{"formula": "(010)-oriented Ag2 F4 Pd1 surface", "sg": "P2₁/c, #14", "case": "4.4-Å-thick slab", "xc": "r2SCAN", "computed band gap [eV]": 1.8}